Calculated properties

Calculations on the recoil ejection of OSiF2(OH) from the surface of α-cristobalite SiO2(101) with 4.9 F per nm², then modified (added HF: 3.7 per nm²) (kick along the outward normal to the group OSiF2(OH) as a whole, which has 1 O-Si bond to the surface and whose O lies 2.60 Å below the highest atom, 1.63 nm² cell at 0 K, one trajectory after a recoil of 12.48 eV) with r²SCAN molecular dynamics yield a vertical displacement of OSiF2(OH) at 11.8 fs of 0.560 Å, a vertical displacement of OSiF2(OH) at 22.3 fs of 1.02 Å, a vertical displacement of OSiF2(OH) at 36.19 fs of 1.53 Å, a vertical displacement of OSiF2(OH) at 53.39 fs of 2.01 Å, a vertical displacement of OSiF2(OH) at 80.6 fs of 2.52 Å and a vertical displacement of OSiF2(OH) at 116.47 fs of 3.02 Å.